Simulation summary

According to GGA-PBE, the (11-20) hexagonal MoRu surface (P-6m2) (6.9 Å slab) has an electron work function of 4.17 eV.

According to GGA-PBEsol, a (10-10) film of ZrN (about 8 Å thick) has an electron work function of 4.01 eV.